Simulation summary

We ran PBEsol on La<sub>3</sub>Al<sub>15</sub>Si<sub>5</sub>O<sub>37</sub> (space group Cc) (remark: doubtful: the cell isn't fully relaxed; without LO-TO splitting) and found that its highest optical phonon frequency at Γ is 1032 cm-1.
When Sc2CdGa2 (space group P4/mbm) is calculated with BEEF-vdW (remark: doubtful: it relaxed to a cell whose proportions differ from the given one's by over 8%), the formation energy from the elements is -0.48 eV/atom.
We ran PBEsol on Mn<sub>3</sub>CoFe<sub>6</sub>Ni<sub>6</sub> (space group I4mm) (uniaxial strain ∥ [001]: -1.5%) and found that its magnetic moment per atom is 1.63 μB per atom.
We ran r2SCAN on ordered PtGe<sub>1.5</sub>Si<sub>0.5</sub> (space group Aem2) (fixed Ni<sub>2</sub>Ge<sub>3</sub>Si cell) and found that its mean nearest-neighbor separation is 2.392 Å and its average nearest-neighbor distance at the 9-coordinate Pt site is 2.493 Å.